DFT results

PbCaClF3 (#129) | DD-r²SCANH with spin-orbit coupling | excess of the least direct gap over the band gap by DD-r2SCANH 0.11 eV
TlCa2BiTe4 (Cmmm) | r²SCAN+rVV10 | energy of formation -1.12 eV per atom
AlInSc2 (#225) | a learned potential, Reuss's bound at 300 K, on a structure that the potential relaxed and DFT didn't | Reuss bulk modulus at 300 K by a learned potential 71.7 GPa
Os2Pa (#122) | DFT (r2SCAN) | energy of formation -0.32 eV per atom
Ir7Tc (#225) | DFT-PBEsol | coherence length without defects 741 nm | product of λ and the phonons' mean square energy 176 meV² | London penetration depth without defects 28 nm | logarithmic mean energy of the phonons that couple 19.1 meV
NaPtGa (Pnma) | DFT (r2SCAN) | volume 18.6 Å³ per atom
InPd2Rh2Tb3 (#123) | a learned potential, quasi-harmonic to first order, on a structure that the potential relaxed and DFT didn't | mean linear thermal expansion at 300 K by a learned potential 11.7 10⁻⁶/K | mean linear thermal expansion from 300 to 1000 K by a learned potential 11.9 10⁻⁶/K | mean Grüneisen parameter at 300 K by a learned potential 1.89 | thermal pressure coefficient at 300 K by a learned potential 3.94 MPa/K | thermal expansion along a at 300 K by a learned potential 11.4 10⁻⁶/K | thermal expansion along b at 300 K by a learned potential 11.4 10⁻⁶/K
RbHClF (Cm) | DFT (r2SCAN) | density 2.33 g/cm³ | energy above competing phases 8 meV/atom
Ga5CoY (#123) | DFT (r2SCAN) | shear modulus 61 GPa | Young's modulus 152 GPa
K3CoO4 (I-43m) | r²SCAN+U | energy of formation -1.27 eV per atom
GaCuSi2As4 (#82) | hybrid DFT (HSE06) | energy above competing phases -17 meV/atom
NaPd (P-6m2) | DFT (r2SCAN) | net moment 0.00 μB per atom
AlHS (#156) | a calculation of effective masses (r²SCAN on HSE06+D3's structure, without spin-orbit coupling) | hole mass in the lightest direction 0.35 mₑ | hole mass in the heaviest direction 3.36 mₑ | holes' distance to the next band at their edge 1.25 eV | electrons' least distance to the next band, among the states near their edge 1.59 eV | holes' least distance to the next band, among the states near their edge 1.15 eV
RbAsCl6 (#148) | r²SCAN+rVV10 | density 3.01 g/cm³ | energy above competing phases 21 meV/atom | cohesive energy 2.58 eV/atom
BeB2S4 (#82) | r²SCAN, under hydrostatic pressure | bulk modulus under hydrostatic pressure 96 GPa
TlAgSe (Pnma) | r²SCAN+rVV10 | lowest optical vibration at Γ 24 cm⁻¹ | top vibration frequency 162 cm⁻¹
KIO3 (#148) | DFT (r2SCAN) | net moment 0.00 μB per atom
NiP8 (#12) | r²SCAN+rVV10 | volume 17.6 Å³ per atom
Ga2Rh2La (#129) | DFT (r2SCAN) | energy of formation -0.89 eV per atom
Th3ZrO8 (I-42m) | DFT (r2SCAN) | volume 14.2 Å³ per atom
BeH2 (#152), temperature: 300 | Boltzmann equation in PET-MAD, on a structure that the potential relaxed and DFT didn't | share of the lattice thermal conductivity that is tunnelling between modes at 300 K by the Boltzmann equation in a learned potential 7 % | share of the heat-carrying phonons' scattering that is by four-phonon collisions at 300 K by the Boltzmann equation in a learned potential 23 % | free path beyond which half of the heat is carried at 300 K by the Boltzmann equation in a learned potential 23.2 nm | lattice thermal conductivity along a at 300 K by the Boltzmann equation in a learned potential 6.70 W/(m K) | lattice thermal conductivity along b at 300 K by the Boltzmann equation in a learned potential 6.70 W/(m K) | lattice thermal conductivity along c at 300 K by the Boltzmann equation in a learned potential 12.42 W/(m K)
AcTe2 (#129), wavelength: 633, thickness: 10 | r²SCAN, from the optical spectrum | plasma energy of the free electrons 4.82 eV
antiperovskite K3OI | r²SCAN+rVV10 | net moment 0.00 μB per atom
Ba2Sn (Fm-3m) | hybrid DFT (HSE06) (remark: without LO-TO splitting) | top optical phonon 89 cm⁻¹